DFT results

| Formula | Space group | Functional | Energy of formation [eV per atom] | observed |
|---|---|---|---|---|
| Tc2Si | I4/mmm | r2SCAN meta-GGA | -0.43 | - |
| aragonite CaCO$_{3}$ | Pnma | r2SCAN meta-GGA | -2.43 | formation enthalpy -1207 kJ/mol (orthorhombic) |
| YScSe3 | Cmcm | r²SCAN+rVV10 | -2.08 | - |
| In2Se5 | C2/c | HSE06+D3 | -0.43 | - |
| NiAs-type BeTe | P63/mmc | r²SCAN+rVV10 | 0.08 | - |
| tetragonal intermetallic TaFePt$_{6}$ | P4/mmm | r2SCAN meta-GGA | -0.55 | - |
| trigonal MgGa$_{2}$S$_{4}$ (magnesium gallium sulfide) | P-3m1 | r²SCAN+rVV10 | -1.08 | - |
| tetragonal Ba$_{3}$Hf$_{2}$O$_{7}$ (barium hafnium oxide) | I4/mmm | r2SCAN meta-GGA | -3.54 | - |
| tetragonal Al$_{4}$SnSb$_{2}$Se | I-42m | r²SCAN+rVV10 | -0.25 | - |
| tetragonal Ag$_{2}$MgGeTe$_{4}$ | I-42m | r²SCAN+rVV10 | -0.28 | - |
| tetragonal LiNb$_{8}$O$_{10}$ (lithium niobium oxide) | I4$_{1}$/amd | r²SCANh | -2.32 | - |
| orthorhombic BaBe$_{2}$Si$_{2}$O$_{7}$ | Pmn2$_{1}$ | r2SCAN meta-GGA | -3.16 | - |
| orthorhombic Sc$_{3}$AgS (scandium silver sulfide) | Pnma | r2SCAN meta-GGA | -0.95 | - |
| trigonal Bi$_{2}$In$_{2}$Se$_{5}$ (bismuth indium selenide) | P-3m1 | r²SCAN+rVV10 | -0.48 | - |
| rhombohedral Mg$_{2}$GaSbO$_{6}$ | R3 | r2SCAN meta-GGA | -2.32 | - |
| Li2CuSn | Fm-3m | r2SCAN meta-GGA | -0.16 | - |
| alpha-BaZn2As2 | Pnma | HSE06 hybrid DFT | -0.81 | - |
| rhombohedral intermetallic Ag$_{6}$Cd | R-3 | r2SCAN meta-GGA | 0.01 | - |
| tetragonal Al$_{4}$SnSb$_{2}$Te | I-42m | HSE06+D3 | -0.14 | - |
| Rh4Pd2In2C | I4/mmm | r2SCAN meta-GGA | -0.26 | - |
| orthorhombic TlDy$_{3}$Te$_{2}$ (thallium dysprosium telluride) | Immm | r2SCAN meta-GGA | -1.24 | - |
| pyrochlore Y$_{2}$Ti$_{2}$O$_{7}$ | - | PBE0 | -3.52 | formation enthalpy -3874 kJ/mol (298 K) |
| tetragonal ordered HgSe$_{0.5}$S$_{0.5}$ | P-4m2 | r2SCAN meta-GGA | -0.22 | - |
| monoclinic Y$_{6}$C$_{2}$N | C2/m | r²SCAN+rVV10 | -0.72 | - |
| rhombohedral Ga$_{3}$Te (gallium telluride) | R-3m | DFT (PBEsol) | -0.04 | - |
| orthorhombic intermetallic CoBe$_{2}$ | Cmcm | r2SCAN meta-GGA | -0.22 | - |
| SrZrP2 | R-3m | HSEsol | -1.39 | - |
| orthorhombic GaAs$_{3}$O$_{6}$ | Cmc2$_{1}$ | r²SCANh | -1.27 | - |
| monoclinic Cu$_{2}$HgIn$_{2}$S$_{5}$ (copper mercury indium sulfide) | Cm | HSE06 hybrid DFT | -0.55 | - |
| orthorhombic intermetallic ThSc$_{4}$ | Cmmm | r2SCAN meta-GGA | 0.05 | - |
| monoclinic NaBaBO$_{3}$ | C2/m | rev-vdW-DF2 | -2.67 | - |
| rhombohedral Ra$_{2}$Mg(BO$_{3}$)$_{2}$ | R-3m | r2SCAN meta-GGA | -2.93 | - |